* CuPd<sub>7</sub> (space group Fm-3m): LDA (VWN) density of states within about 0.2 eV of the Fermi energy 1.636 states/eV per atom
* β-tetrathiafulvalene (C<sub>6</sub>H<sub>4</sub>S<sub>4</sub>): PBEsol+D3 (remark: doubtful) harmonic average of the effective mass of holes over crystal directions 3.257 mₑ